* lone Pt ad-atom on Al(100): RPBE (remark: the same calculation in r2SCAN+rVV10 missed its lab check on metal adatoms; the adatom is partly embedded, or the surface buckles under it) adatom binding energy relative to the free atom (negative = bound) -6.836 eV
* lone Sn ad-atom on Mo(211): GGA-PBEsol (remark: the same calculation in r2SCAN+rVV10 missed its lab check on metal adatoms) adatom binding energy relative to the free atom (negative = bound) -5.370 eV
* one yttrium atom adsorbed on the bare (0001) face of β-phase Si3N4: GGA-PBEsol (remark: the same calculation in r2SCAN+rVV10 missed its lab check on metal adatoms; the adatom is metastable, as it's lower once it enters or rearranges the surface; the surface is metastable, as it has a lower form) adatom binding energy relative to the free atom (negative = bound) -7.523 eV
* a single Au adatom on bare WC(0001), ending in W: r2SCAN+rVV10 (remark: this method missed its lab check on metal adatoms) adatom binding energy relative to the free atom (negative = bound) -4.153 eV